Formula & Symmetry & System & Functional & Remark & Defect formation energy [eV] \\
\hline
Pt$_{3}$SnSSe$_{7}$ & P3m1, trigonal & neutral missing Se atom (site 4 of 7), 36-atom cell, μ$_{i}$ = μ$_{i}$(pure element) & r2SCAN+D3(BJ) & - & 2.1 \\
AuRbF$_{6}$ & R$\bar{3}$, rhombohedral & neutral missing F atom, 24-atom cell, μ$_{i}$ = μ$_{i}$(pure element) & SevenNet-0 (machine-learned potential) & - & 1.0 \\
ZnAgAu$_{2}$Sc$_{2}$Mg$_{2}$ & P$\bar{4}$m2, tetragonal & neutral antisite Ag on the Au sublattice (site 2 of 2), 32-atom cell, μ$_{i}$ = μ$_{i}$(pure element) & rev-vdW-DF2 & doubtful: it includes the strain energy of another functional's geometry & 1.1 \\
PdPt$_{4}$MgSb & P4/mmm, tetragonal & neutral missing Pt atom, 28-atom cell, μ$_{i}$ = μ$_{i}$(pure element) & r2SCAN & - & 1.4 \\
Al$_{6}$CuIrTi & P4mm, tetragonal & neutral antisite Ti on the Ir sublattice, 36-atom cell, μ$_{i}$ = μ$_{i}$(pure element) & PET-OMAD-S (machine-learned potential) & - & 2.9 \\
Au$_{2}$K$_{3}$CsSb$_{2}$ & Pm, monoclinic & neutral K self-interstitial, 32-atom cell, μ$_{i}$ = μ$_{i}$(pure element) & vdW-DF3-opt2 & doubtful: it includes the strain energy of another functional's geometry & 0.9 \\
Y4CNSe2 & P2/m & neutral Y interstitial, 32-atom cell, from the pure elements & SOGGA & doubtful: it includes the strain energy of another functional's geometry & 4.9 \\
Nb6FeAs2 & P31m & neutral Nb vacancy (12-fold site), 27-atom cell, from the pure elements & PBEsol & - & 2.3 \\
GaCsBr$_{4}$ & Pnma, orthorhombic & neutral missing Ga atom, 24-atom cell, μ$_{i}$ = μ$_{i}$(pure element) & LDA & doubtful: it includes the strain energy of another functional's geometry & 5.0 \\
Al$_{3}$N$_{2}$As & P3m1, trigonal & neutral Al self-interstitial, 48-atom cell, μ$_{i}$ = μ$_{i}$(pure element) & PBEsol & - & 2.0 \\
LaPdGa & P-6m2 & neutral H interstitial, 36-atom cell, from the pure elements & PBEsol & - & -0.4 \\
Ag$_{2}$SrTe$_{2}$ & I4/mmm, tetragonal & neutral missing Ag atom, 25-atom cell, μ$_{i}$ = μ$_{i}$(pure element) & HSE06 & doubtful: it includes the strain energy of another functional's geometry & 0.8 \\
Fe6NiGaN2 & Fm-3m & neutral Ni vacancy, 40-atom cell, from the pure elements & PBEsol & - & 1.1 \\
Ru$_{3}$NbSi$_{2}$ & P4/mmm, tetragonal & neutral antisite Ru on the Si sublattice, 24-atom cell, μ$_{i}$ = μ$_{i}$(pure element) & LDA & doubtful: it includes the strain energy of another functional's geometry & 2.6 \\
Ga$_{2}$CaSr$_{2}$Ge$_{2}$ & Immm, orthorhombic & neutral missing Ca atom, 35-atom cell, μ$_{i}$ = μ$_{i}$(pure element) & HSE06 & doubtful: it includes the strain energy of another functional's geometry & 2.6 \\
Ir$_{3}$Si$_{7}$ & Im$\bar{3}$m, cubic & neutral missing Si atom (next to 3 Ir and 1 Si), 40-atom supercell, Ir-rich conditions & HSE06 & doubtful: it includes the strain energy of another functional's geometry & 1.8 \\
Sn$_{2}$ZrHfS$_{8}$ & I$\bar{4}$m2, tetragonal & neutral antisite Hf on the Sn sublattice (site 1 of 2), 24-atom cell, μ$_{i}$ = μ$_{i}$(pure element) & r2SCAN & - & -2.9 \\
CaP$_{2}$O$_{4}$H$_{4}$ & C2/c, monoclinic & neutral missing P atom, 44-atom cell, μ$_{i}$ = μ$_{i}$(pure element) & vdW-DF-C09 & doubtful: it includes the strain energy of another functional's geometry & 1.9 \\
Ag$_{3}$SbTe$_{4}$ & C2/m, monoclinic & neutral missing Te atom (next to 5 Ag and 1 Sb), 24-atom cell, μ$_{i}$ = μ$_{i}$(pure element) & r2SCAN+SOC & doubtful: it includes the strain energy of another functional's geometry & 0.9 \\
Al$_{7}$Cu$_{5}$Zr & C2, monoclinic & neutral antisite Cu on the Al sublattice (next to 6 Al and 4 Cu), 26-atom cell, μ$_{i}$ = μ$_{i}$(pure element) & HSE06 & doubtful: it includes the strain energy of another functional's geometry & -0.5 \\
Sc4In3AlN8 & Pm & neutral Al-on-In antisite (site 1 of 3), 32-atom cell, from the pure elements & optPBE-vdW & doubtful: it includes the strain energy of another functional's geometry & -2.9 \\
Ga$_{4}$SrO$_{7}$ & Pmn2$_{1}$, orthorhombic & neutral Sr self-interstitial, 48-atom cell, μ$_{i}$ = μ$_{i}$(pure element) & r2SCAN & - & -0.1 \\
Cd4HgTe5 & Cm & neutral Te vacancy (site 4 of 5), 30-atom cell, from the pure elements & r2SCAN & - & 2.0 \\
Ru4Zn2SnGe & P4/mmm & neutral Ge-on-Zn antisite (8-fold site), 32-atom cell, from the pure elements & PBEsol & - & -0.9 \\